{"compound": "gamma′-Ni₃Ga", "method": "PW91", "average DOS within approximately ±0.2 eV of the Fermi level [states/eV per atom]": 0.861, "Fermi velocity averaged over the Fermi surface [10⁵ m/s]": 2.482, "spin polarisation of the electronic states near the Fermi level [%]": -48.04, "highest spin moment of any atom [μ_B]": 0.275}
{"compound": "WTiSSe₃", "space_group": "P3m1", "system": "+3% (0001) biaxial strain, out-of-plane dimension fixed", "method": "r2SCAN+rVV10", "average DOS within approximately ±0.2 eV of the Fermi level [states/eV per atom]": 0.175}